{"compound": "As₂Mg", "system": "(001) slab, about 8 Å thick", "method": "optB88-vdW", "EA [eV]": 3.57}
{"compound": "(11-20) BaISbSr surface", "space_group": "R3m", "system": "9.8 Å film", "method": "r²SCAN", "EA [eV]": 2.17}
{"compound": "(11-20) GeMgO₆Y₂ surface", "space_group": "R-3", "system": "8.1 Å film", "method": "PBEsol", "EA [eV]": 3.02}
{"compound": "BiSb₃SeTe₅", "space_group": "Cm", "system": "two-dimensional crystal, 1 layer", "method": "rev-vdW-DF2", "remark": "doubtful", "EA [eV]": 4.48}